First-principles data

CoSiF8 [P-43m] | r²SCAN+U | ΔE_f: -2.51 eV per atom
CaIn2Te4 [I-4] | r²SCAN+rVV10 | ΔE_f: -0.76 eV per atom